First-principles data

At the BEEF-vdW level, rhombohedral SrCO3 (R3m, No. 160) (+1.5% strain applied along the [0001] axis) shows a strain energy per atom of 0.233 meV atom⁻¹ and a uniaxial stress (+ tensile, − compressive) of 0.628 GPa.

At the optB88-vdW level, orthorhombic Ti5W (Cmmm, No. 65) shows a DOS within ~0.2 eV of EF of 1.554 states/eV per atom.

At the DFT-r2SCAN level, trigonal In3AlAs2Sb2 (P3m1, No. 156) (-1% strain applied along the [0001] axis) shows a strain energy per atom of 0.949 meV atom⁻¹ and a uniaxial stress (+ tensile, − compressive) of -0.993 GPa.

At the DFT-PBEsol level, rhombohedral La2GaCoO6 (R-3, No. 148) (remark: without LO-TO splitting) shows a highest phonon wavenumber at q = 0 (without LO–TO splitting) of 705 cm-1.

At the r2SCAN+D3(BJ) level, W3SiGe5 (C2) (+3.6% shear strain between [001] and [010]) shows a strain energy per atom of 6.757 meV atom⁻¹ and a τ of 4.140 GPa.

According to DD-r2SCANH, BaO2 (Immm) has a calculated bandgap energy of 5.62 eV.

At the DFT-HSE06 level, rhombohedral SrCoF6 (R-3m, No. 166) (+2.25% strain applied along the [1-100] axis) (remark: doubtful: a missing or small moment may come from starting with too little spin, or none) shows a net magnetic moment μ of 0.12 μ_B/atom.

According to DFT-HSE06, monoclinic InGaBAlP4 (Pm, No. 6) (-2.4% strain applied along the [001] axis) has a calculated bandgap energy of 1.26 eV.